First-principles data

formula & space group & method & remark & formation energy from the elements [eV atom⁻¹] \\
\hline
InNV$_2$ & R$\bar{3}$m, no. 166 & HSE06 & - & -0.61 \\
IrMgPtSc & F$\bar{4}$3m, no. 216 & mBEEF & - & -0.94 \\
CdPtY$_2$ & Fm$\bar{3}$m, no. 225 & LDA & - & -0.75 \\
pyrite-type MgSe$_2$ & - & LDA & doubtful: it includes the strain energy of another functional's geometry & -0.86 \\